Pt8Ge2B [C2/m]
functional: DFT (r2SCAN)
⟨ε2^inter⟩ (800–2500 nm): 51

Sr2RuN2 [I4/mmm]
functional: DFT (r2SCAN)
volume per atom: 19.2 A^3/atom

Hf3TiAs2P2 [P3m1]
functional: DFT (r2SCAN)
Im ε_inter at ħω = 3 eV: 11
Im ε_inter at ħω = 5 eV: 9.3

La3Al2Sn3 [Cmcm]
functional: DFT (r2SCAN)
electron occupation of the 5d subshell per lanthanum atom: 2.2
occupied La 5d band center relative to the Fermi level: -1.82 eV
electron occupation of the 4f subshell per lanthanum atom: 0.1
occupied La 4f band center relative to the Fermi level: -1.44 eV
electron occupation of the 3p subshell per aluminum atom: 2.0
occupied Al 3p band center relative to the Fermi level: -3.19 eV